formula & space group & case & functional & remark & result \\
\hline
Nb4AlC2As & P-6m2 & (11-20) surface, 8.0 Å film & DFT-HSE06 & - & work function φ 3.75 eV \\
AuZnGe & F-43m & Cd substituting for Au, 1 in 8 & DFT-PBEsol & doubtful & energy of substitution 0.98 eV \\
Sr2Bi2O2Se3(010) surface & C2/m & film 4.1 angstroms in thickness & DFT-PBEsol & - & EA 2.90 eV \\
HfSeTe & - & neutral Se monovacancy (VSe) (site 2 of 3) in a sheet, supercell of 27 atoms & DFT-r2SCAN & doubtful & work function φ 4.52 eV \\
Ba2GeO4(001) surface & I4/mmm & film 12.9 angstroms in thickness & DFT-r2SCAN & - & ionisation energy 3.08 eV \\
barium silicide BaSi2 & R-3m & - & HSEsol & - & electronic density of states near the Fermi level (within about 0.4 eV) 0.239 states/eV per atom \\
ordered Ba0.75Sr0.25Mg2 & P3m1 & neutral Mg monovacancy (VMg) (site 1 of 4), supercell of 36 atoms & HISS & - & electronic density of states near the Fermi level (within about 0.4 eV) 0.675 states/eV per atom \\
Fe-Ni-Ga compound Fe2NiGa & P4/mmm & neutral Ga monovacancy (VGa), pure-element reservoirs, 32-atom supercell & GAM & doubtful: it includes the strain energy of another functional's geometry & formation enthalpy 3.42 eV \\
Mo-Pd-Zn compound MoPd6Zn & P4/mmm & Nb substituting for Mo (NbMo), 1/4 substitution & DFT-r2SCAN & - & lattice parameter a 3.899 angstrom; unit-cell parameter c 7.757 angstrom; doped-site bond distance d_avg, averaged over the 12 nearest neighbours 2.749 angstrom; ΔV/V (per-atom volumes) 0.388 % \\
delta-AuSn & P6_3/mmc & vanadium substituting for Au, 1/16 substitution & DFT-PBEsol & doubtful & electronic density of states near the Fermi level (within about 0.4 eV) 0.411 states/eV per atom; total spin moment ms of the cell 2.805 μ_B \\
Si4CGe3 & Pmm2 & B substituting for C (BC), 1/4 substitution & DFT-HSE06 & doubtful: it includes the strain energy of another functional's geometry & energy of substitution -0.55 eV \\
La-Pd-Au compound LaPd2Au & Pmma & (001) surface, film 20.5 angstroms in thickness & DFT-r2SCAN & - & work function φ 3.85 eV \\